1. LaInS$_{2}$ [No. 166], at 0.5 GPa: r2SCAN meta-GGA directionally averaged hole effective mass (harmonic mean) 0.384 m_0
2. lithium metastannate (Li$_{2}$SnO$_{3}$) [No. 36]: r2SCAN meta-GGA directionally averaged hole effective mass (harmonic mean) 1.424 m_0
3. HfSn$_{2}$S$_{3}$Se$_{3}$ [No. 146]: r²SCAN+rVV10 directionally averaged hole effective mass (harmonic mean) 0.448 m_0
4. Ni$_{2}$FeTaO$_{6}$ [No. 146]: r2SCAN meta-GGA (remark: doubtful) directionally averaged hole effective mass (harmonic mean) 2.606 m_0
5. FrAg$_{2}$CuSe$_{2}$ [No. 12]: GAM directionally averaged hole effective mass (harmonic mean) 0.800 m_0, isotropic shear modulus μ (Hill approximation) 6.45 GPa, VRH Young's modulus 16.47 GPa, Poisson's ratio (Hill) 0.277, aggregate compressional wave velocity V$_{P}$ 2.052 km s⁻¹
6. C$_{6}$H$_{6}$AlIO$_{2}$ [No. 2], at 2 GPa: AK13 (remark: doubtful) directionally averaged hole effective mass (harmonic mean) 3.018 m_0
7. hafnium(IV) oxide (HfO$_{2}$) [No. 31], +1.12% shear strain between [100] and [010]: GGA-PBEsol (remark: doubtful) directionally averaged hole effective mass (harmonic mean) 3.310 m_0
8. beta-quartz GeO2 [P6222]: r2SCAN meta-GGA (remark: doubtful) directionally averaged hole effective mass (harmonic mean) 3.505 m_0
9. NiAs-type baria [No. 194]: r²SCAN+D4 (remark: doubtful) directionally averaged hole effective mass (harmonic mean) 0.877 m_0
10. Cu$_{2}$GaVS$_{4}$ [No. 82]: HSE06 hybrid DFT directionally averaged hole effective mass (harmonic mean) 1.084 m_0, highest spin moment of any atom 1.912 μB
11. α-zinc pyrovanadate: r2SCAN meta-GGA directionally averaged hole effective mass (harmonic mean) 2.112 m_0
12. Mg$_{3}$Cd$_{3}$Se$_{5}$Te [No. 156]: HLE16 directionally averaged hole effective mass (harmonic mean) 0.536 m_0